First-principles data

1. Hf1 Ni2 Si2 (1 0 0) (No. 139), 3.7 Å thick film: DFT-PBEsol work function 4.48 eV
2. HfTa2Mn3 (P4/mmm), (110) surface, 6.5 Å film: DFT-r2SCAN density of states within about 0.2 eV of the Fermi level 0.677 states/eV per atom, spin polarisation near the Fermi level -20.83 %, largest spin moment on one atom 2.873 μB
3. Al1 Ga1 Hg1 Se2 Te2 (No. 5): PET-OMAD-S (machine-learned potential) energy of mixing from HgGa2Se2Te2 and HgAl2Se2Te2 in the C2 structure 3.157 meV/atom
4. 1T-HfSe2 (No. 164), isolated sheet, 4 ML: DFT (LDA) electron affinity 5.38 eV
5. Pt1 Y3 Zn2 (No. 164), neutral hydrogen in an interstitial position (H_i), 36-atom cell, μ_i = μ_i(pure element): DFT-PBEsol formation energy -0.25 eV
6. Nb8BC3 (C2/m): MACE-MPA-0 (machine-learned potential) bulk modulus 237 GPa
7. CsZnInP2 (C2/m), (010) surface, 4.2 Å film: DFT-HSE06 calculated smallest direct gap 2.087 eV
8. wurtzite MgSe (P63mc), Ca substituting for Mg, 1 in 18: DFT-PBEsol substitution energy -0.89 eV
9. Ca1 Cl6 Cs1 Mn1 (1 0 0) (No. 5), 13.8 Å thick film: DFT-HSE06 calculated band gap 2.02 eV
10. AcLaS4 (Cm): DFT-r2SCAN calculated band gap 2.33 eV
11. Na2ZrGe2SO6 (P1), far pair: DFT-PBEsol (remark: doubtful: the reference from which the result counts may be unsound) interaction energy of the pair (negative for attraction) 0.579 eV
12. La1 Ni4 Si2 (1 0 1) (No. 140), 5.1 Å thick film: DFT (LDA) density of states within about 0.2 eV of the Fermi level 0.787 states/eV per atom